We ran rev-vdW-DF2 on Ru(C6H6)(chd) adsorbed on Al-terminated RuAl(100) precovered with 4.3 C2H5 per nm² (1.61 nm² cell, chd: 1,3-cyclohexadiene) and found that its d_max(Ru-C) within the adsorbate is 2.26 Å and its d_max(C-C) within the adsorbate is 1.54 Å.